First-principles data

At the HSE06@PBE level, monoclinic SnGe4SiN8 (Pm, no. 6) shows a calculated bandgap energy of 3.35 eV.